First-principles data

GGA-PBEsol run on AlLa2O6Sc (I4/m) finished: ρ = 6.246 g/cm³, average nearest-neighbor distance ⟨dNN⟩ = 2.030 Å, cell length a = 5.494 Å, cell parameter along the c axis = 7.852 Å, mean distance d_avg of the 6 nearest atoms from the Sc site = 2.061 Å
GGA-PBE run on inverse spinel cadmium stannate (Imma) finished: ρ = 6.591 g/cm³, average nearest-neighbor distance ⟨dNN⟩ = 2.146 Å, cell length a = 6.529 Å, b lattice parameter = 6.571 Å, cell parameter along the c axis = 9.573 Å, minimum distance from Sn to any other atom = 2.064 Å
GGA-PBE run on AlBiO3 (R3m) finished: ρ = 8.151 g/cm³, average nearest-neighbor distance ⟨dNN⟩ = 1.956 Å, cell length a = 5.424 Å, cell parameter along the c axis = 6.811 Å, mean distance d_avg of the 6 nearest atoms from the Al site = 1.942 Å [measured: AlBiO3 (perovskite, R3c): density = 8.201 g/cm³ (from unit-cell volume)]
rev-vdW-DF2 run on CdPbTeSe (P-6m2) finished: ρ = 5.671 g/cm³, average nearest-neighbor distance ⟨dNN⟩ = 2.817 Å, cell length a = 4.996 Å, cell parameter along the c axis = 14.25 Å, mean distance d_avg of the 4 nearest atoms from the Pb site = 2.953 Å
r²SCAN run on Ag2CdPb (F-43m) finished: ρ = 10.25 g/cm³, average nearest-neighbor distance ⟨dNN⟩ = 3.043 Å, cell length a = 7.027 Å, mean distance d_avg of the 8 nearest atoms from the Ag site = 3.043 Å
PBE+D3(BJ) run on zincblende indium nitride finished: ρ = 6.780 g/cm³, average nearest-neighbor distance ⟨dNN⟩ = 2.172 Å, cell length a = 5.016 Å, minimum distance from In to any other atom = 2.172 Å [measured: density = 6.97 g/cm³ (cubic, X-ray), a = 4.98 Å (3C, 298 K)]
GGA-PBEsol run on Y3Si2F (P-4m2) finished: ρ = 4.165 g/cm³, average nearest-neighbor distance ⟨dNN⟩ = 2.593 Å, cell length a = 3.905 Å, cell parameter along the c axis = 8.938 Å, average first-shell bond length around the Y site = 2.593 Å
GGA-PBE run on CoFe (C2/c) finished: ρ = 8.352 g/cm³, average nearest-neighbor distance ⟨dNN⟩ = 2.448 Å [measured: CoFe (phase not stated): density = 8031 kg/m³]
GGA-PBEsol run on Zn2PF (R-3m) finished: ρ = 5.133 g/cm³, average nearest-neighbor distance ⟨dNN⟩ = 2.433 Å, cell length a = 3.650 Å, cell parameter along the c axis = 15.20 Å, mean distance d_avg of the 6 nearest atoms from the Zn site = 2.461 Å
GGA-PBE run on carbon dioxide (CO2) (I-4m2) finished: ρ = 2.966 g/cm³, average nearest-neighbor distance ⟨dNN⟩ = 1.399 Å, cell length a = 7.095 Å, cell parameter along the c axis = 3.916 Å, mean distance d_avg of the 4 nearest atoms from the C site = 1.400 Å [measured: CO2 (solid, Pa-3): density = 1.54 g/cm³ (194.7 K, initial density of shock-experiment sample)]
r²SCAN run on RbV2O5 (Pmmn) finished: ρ = 3.580 g/cm³, average nearest-neighbor distance ⟨dNN⟩ = 1.880 Å, cell length a = 3.682 Å, b lattice parameter = 11.06 Å, cell parameter along the c axis = 6.089 Å, mean distance d_avg of the 8 nearest atoms from the Rb site = 2.966 Å
PBE+D3(BJ) run on SSe3TiW (P3m1) finished: ρ = 7.034 g/cm³, average nearest-neighbor distance ⟨dNN⟩ = 2.498 Å, cell length a = 3.322 Å, cell parameter along the c axis = 12.37 Å, mean distance d_avg of the 6 nearest atoms from the Ti site = 2.481 Å
GGA-PBE run on NaCl-type calcium selenide, ε_[110] = -0.75%, uniaxial finished: ρ = 3.744 g/cm³, average nearest-neighbor distance ⟨dNN⟩ = 2.975 Å, shortest bond length from Se to its first coordination sphere = 2.975 Å, maximum distance from Se to its first-shell neighbors = 2.984 Å, mean strain normal to the load axis = 0.186 % [measured: unstrained CaSe (Fm-3m): density = 3.82 g/cm³]
r²SCAN run on lanthanum niobate (LaNbO4) (P-4m2) finished: ρ = 6.493 g/cm³, average nearest-neighbor distance ⟨dNN⟩ = 2.154 Å, cell length a = 3.619 Å, cell parameter along the c axis = 5.776 Å, mean distance d_avg of the 4 nearest atoms from the La site = 2.286 Å [measured: LaNbO4 (monoclinic, C2/c): density = 5.906 g/cm³ (powder, X-ray density, XRD unit cell)]
GGA-PBE run on SiSn3 (P3m1) finished: ρ = 4.958 g/cm³, average nearest-neighbor distance ⟨dNN⟩ = 2.722 Å, cell length a = 4.478 Å, cell parameter along the c axis = 14.82 Å, mean distance d_avg of the 4 nearest atoms from the Sn site = 2.800 Å
GGA-PBE run on Sr2ZrHfO6 (P4/mmm) finished: ρ = 6.254 g/cm³, average nearest-neighbor distance ⟨dNN⟩ = 2.245 Å, cell length a = 5.879 Å, cell parameter along the c axis = 4.156 Å, mean distance d_avg of the 6 nearest atoms from the Hf site = 2.072 Å
r²SCAN run on GeSi (P63/mmc), P = 2 GPa finished: ρ = 4.819 g/cm³, average nearest-neighbor distance ⟨dNN⟩ = 2.591 Å, minimum distance from Si to any other atom = 2.591 Å
r2SCAN+D3(BJ) run on molybdenum dioxide (MoO2) (Fm-3m) finished: ρ = 7.142 g/cm³, average nearest-neighbor distance ⟨dNN⟩ = 2.130 Å, cell length a = 4.919 Å, minimum distance from Mo to any other atom = 2.130 Å [measured: MoO2 (P21/c): density = 6.47 g/cm³ (given as specific gravity)]
GGA-PBEsol run on Li2HfO3 (Immm) finished: ρ = 6.863 g/cm³, average nearest-neighbor distance ⟨dNN⟩ = 2.068 Å [measured: Li2HfO3 (Cc): density = 6.54 g/cm³ (directly measured, not X-ray density)]
GGA-PBEsol run on Bi2CrV (P-3m1) finished: ρ = 9.949 g/cm³, average nearest-neighbor distance ⟨dNN⟩ = 2.788 Å, cell length a = 4.057 Å, cell parameter along the c axis = 6.099 Å, mean distance d_avg of the 6 nearest atoms from the Bi site = 2.795 Å
GGA-PBE run on CuFe5Rh4 (P4/m) finished: ρ = 9.396 g/cm³, average nearest-neighbor distance ⟨dNN⟩ = 2.568 Å, cell length a = 6.662 Å, cell parameter along the c axis = 3.004 Å, mean distance d_avg of the 8 nearest atoms from the Cu site = 2.548 Å
rev-vdW-DF2 run on SnCdSSe (Pm) finished: ρ = 5.853 g/cm³, average nearest-neighbor distance ⟨dNN⟩ = 2.731 Å, cell length a = 4.142 Å, b lattice parameter = 4.118 Å, cell parameter along the c axis = 11.38 Å, lattice angle β of the conventional cell = 90.37 deg
GGA-PBEsol run on GeO8Si3 (Cmmm) finished: ρ = 4.790 g/cm³, average nearest-neighbor distance ⟨dNN⟩ = 1.781 Å
GGA-PBEsol run on Fe4Co3Pd (P4/mmm) finished: ρ = 9.021 g/cm³, average nearest-neighbor distance ⟨dNN⟩ = 2.451 Å, cell length a = 2.748 Å, cell parameter along the c axis = 12.35 Å, mean distance d_avg of the 8 nearest atoms from the Pd site = 2.652 Å